Simulation summary

With DFT (r2SCAN), we obtain for an O atom (bonded to 1 In, 1 Ga and 1 Zn; 3.81 Å from the defect) at an O vacancy (charge 0; the missing O was bonded to 3 In; nearest metals In at 1.9 Å, In at 2.0 Å, In at 3.0 Å, Zn at 3.3 Å and In at 3.6 Å) in a-InGaZnO₄ (low density, 4.75 g/cc) (remark: such values missed their lab check; a learned potential made the glass) a ¹⁷O NMR quadrupolar coupling parameter C_Q of 4.95 MHz and a quadrupole asymmetry parameter η of 0.30.
Calculations on the dissociation of adsorbed SiHF into adsorbed SiH and F on Rh(211) with rev-vdW-DF2 (remark: not checked against measurements) yield a ΔE_rxn (species adsorbed separately) of 0.18 eV.
Calculations on gaseous GeMe3(OMe) (name: methoxytrimethylgermane) with ωB97X-D3(BJ) yield a min. Ge-C distance (centre to ligand) of 1.938 angstrom, a maximum Ge–C distance (central atom to ligand) of 1.949 angstrom, a d(Ge–O) of 1.795 angstrom, a min ∠C-Ge-C of 111 °, a ∠(C–Ge–C)_max of 113 ° and a minimum bond angle θ(C–Ge–O) of 104 °.
With RPBE//r2SCAN+rVV10, we obtain for the reaction O-H* + O-GaMe2* → (O)2GaMe* + CH4 (later ligand exchange; following O-H* + GaMe3 → O-GaMe2* + CH4; the grafted Ga is bonded to one O and one OH of the surface) on hydroxylated rutile SnO₂(110) at terminal and bridging OH coverages of 4.7 and 4.7 per nm² (1.29 nm² cell) (remark: not checked against measurements; sensitive to the slab's thickness) a ΔE_rxn (separated products, best site found) of -0.24 eV.